Simulation summary

compound & symmetry & system & theory & remark & energy of substitution [eV] \\
\hline
GeSb₂Te₄ & R3m, no. 160 & In_Ge, substitution level 1/4 & DFT (LDA) & - & -0.43 \\
ordered Sn₀.₅Ge₀.₅ & P6₃mc, no. 186 & P_Ge, substitution level 1/18 & DFT (LDA) & doubtful: it includes the strain energy of another functional's geometry & 0.33 \\
Cd4S3Te & P3m1 & Cl substituting for S (site 2 of 3), 1 in 12 & PET-OMat-S (machine-learned potential) & - & -0.12 \\
HfZr₂TiN₄ & P2/m, no. 10 & Mo_Zr (site 2 of 2), substitution level 1/8 & DFT-PBE & doubtful: it includes the strain energy of another functional's geometry & 2.85 \\
In₂S₃ & R-3c, no. 167 & Ge_In, substitution level 1/12 & SevenNet-0 (machine-learned potential) & - & 0.99 \\
4H-SiC & - & Sb_Si (site 1 of 2), substitution level 1/16 & LAK & doubtful: it includes the strain energy of another functional's geometry & 5.58 \\
ferroelectric LiNbO3 & R3c & Co substituting for Li, 1 in 8 & DFT-PBEsol & - & 3.83 \\
FePb₂TaO₆ & Fm-3m, no. 225 & Zr_Fe, substitution level 1/4 & DFT-PBEsol & - & -6.61 \\
Hf2ZrCN2 & P3m1 & Mo substituting for Hf (next to 3 C and 3 N), 1 in 8 & r²SCAN+SOC & doubtful: it includes the strain energy of another functional's geometry & 2.65 \\
LiRuGa2 & Fm-3m & Zn substituting for Li, 1 in 8 & DFT (LDA) & doubtful: it includes the strain energy of another functional's geometry & 1.29 \\
Nb2WCN2 & Amm2 & Sb substituting for Nb (next to 2 C and 4 N), 1 in 10 & SevenNet-l3i5 (machine-learned potential) & - & 4.62 \\
K₂TaSbO₆ & Fm-3m, no. 225 & Cl_O, substitution level 1/24 & DFT (LDA) & doubtful: it includes the strain energy of another functional's geometry & 4.61 \\
WMoTe₂SSe & P1, no. 1 & Ta_Mo (site 2 of 2), substitution level 1/4 & optB88-vdW & doubtful: it includes the strain energy of another functional's geometry & -0.29 \\
HfPN3 & Amm2 & Ge substituting for P, 1 in 6 & DFT-PBEsol & - & 1.95 \\
In₄TeSe₂S & P3m1, no. 156 & Sb_Te, substitution level 1/4 & PBE+D3(BJ) & - & 1.17 \\
PbGe & P3m1, no. 156 & Bi_Pb (site 1 of 3), substitution level 1/12 & DFT-PBEsol & - & 0.22 \\
InGa₄P₂As₃ & R3m, no. 160 & Pb_In, substitution level 1/4 & DFT-PBE & - & 1.24 \\
Pt2TiAl6 & C2/m & Pb substituting for Al (4-fold site), 1 in 24 & PET-MAD-S 1.6 (machine-learned potential) & - & 2.07 \\
Pt₂Ni₆GeSi₃ & Pm, no. 6 & As_Si (site 1 of 3), substitution level 1/6 & DFT-PBEsol & - & 1.55 \\
ScAlCO & R-3m & As substituting for C, 1 in 8 & AM05 & doubtful: it includes the strain energy of another functional's geometry & 1.00 \\
AlBNP & P3m1, no. 156 & Sn_Al, substitution level 1/9 & MACE-MPA-0+D3(BJ) (machine-learned potential) & - & 1.49 \\
TaSiC2 & P63mc & P substituting for C (next to 3 Si and 1 Ta), 1 in 16 & MACE-MPA-0 (machine-learned potential) & - & -0.23 \\
ScAl₅N₆ & R3, no. 146 & C_N (site 4 of 4), substitution level 1/12 & SevenNet-0 (machine-learned potential) & - & 3.38 \\
HfSiO4 & I41/amd & Sc substituting for Hf, 1 in 6 & PET-OMat-S (machine-learned potential) & - & 2.50 \\